Compound; Functional; Result
Hg0.6875Zn0.3125S/ZnS0.4375Se0.5625 on GaAs(001); HSE06 + SOC; "electron barrier from the first layer into the second 1.411 eV; hole barrier from the first layer into the second 0.094 eV; calculated first layer's gap 1.037 eV; calculated second layer's gap 2.542 eV"
AlGa3N4(010) [Cm] [wurtzite (11-20)]/Y3TaO7(010) [C2221]; r2SCAN+rVV10 with HSE06 band edges; "valence offset (film less substrate) 0.33 eV; conduction offset (film less substrate) -1.00 eV"
LaCu2/6H-SiC(0001) interface; r²SCAN; interface energy 1.27 J/m²
Al-ended Ti2AlN(0001)/TiN(001) interface; r2SCAN+rVV10; "work of separation 1.54 J/m²; work of adhesion (at most twice the metal's surface energy) 1.54 J/m²; contact angle 98 degrees; spacing 2.21 Å"